First-principles data

| compound | space group | case | expt. | method | result |
|---|---|---|---|---|---|
| La3NSi | Pnma, orthorhombic | - | - | r²SCAN | crystal density 6.03 g cm⁻³; signed distance to the hull of all other phases (positive above) 22 meV per atom; cohesive energy (E_coh) 5.21 eV per atom; density of states at the Fermi energy 0.82 per eV per atom |
| Hf5N2 | C2/c | (510) surface | - | LDA | γ_surf 2.3 J/m^2 |
| NiAs-type scandium monotelluride | P63/mmc, hexagonal | - | density = 5.65 g/cm³ (hexagonal, 298 K) | r²SCAN+rVV10 | crystal density 5.64 g cm⁻³; signed distance to the hull of all other phases (positive above) -15 meV per atom; cohesive energy (E_coh) 4.70 eV per atom; density of states at the Fermi energy 0.68 per eV per atom |
| Ca3O7Sn2 | Cmc21, orthorhombic | - | - | r²SCAN | formation energy per atom -2.6 eV per atom |
| Ag3SbSe4 | I-42m, tetragonal | lithium in an interstitial position | - | the study of a defect (r²SCAN, against HSE06's band edges) | defect formation energy for a midgap Fermi level, minimized over the allowed atomic chemical potentials 0.17 eV; formation energy of the interstitial with the Fermi level at midgap, referenced to the pure element -1.96 eV |
| AlGa2InO6(100) surface | Cm, monoclinic | - | - | r²SCAN | γ_surf 0.7 J/m^2 |
| BeMg4S16Zn11 | I-42m, tetragonal | - | - | r²SCAN | magnetic moment 0.0 μB/atom |
| InMg2N4Sb | Pmn21, orthorhombic | hydrogen in an interstitial position | - | r²SCAN, against HSE06's band edges | formation energy of interstitial H⁺ with the Fermi level at the valence band maximum (H2 gas reference) -0.79 eV |